{"formula": "WGe2", "sg": "#139", "case": "+1% (001) biaxial strain", "xc": "LDA", "DOS within ~0.2 eV of E_F [states/eV per atom]": 0.268, "average band velocity magnitude at E_F [10⁵ m/s]": 4.472, "strain energy [meV per atom]": 3.834, "average in-plane normal stress (+ tensile, − compressive) [GPa]": 4.325}
{"formula": "CuAl2-type FeGe2", "case": "at a pressure of 6 GPa", "xc": "r²SCAN", "cell parameter a [Å]": 5.814, "lattice parameter c [Å]": 4.838, "ρ_calc [g/cm3]": 8.169, "average nearest-neighbour interatomic distance [Å]": 2.480, "minimum first-shell coordination distance d_min of Ge [Å]": 2.510, "largest Ge–ligand distance in the first coordination shell [Å]": 3.110, "measured": "FeGe2 (tetragonal, I4/mcm) at ambient pressure: a = 5.9, c = 4.94 Å, density = 7.7 g/cm³"}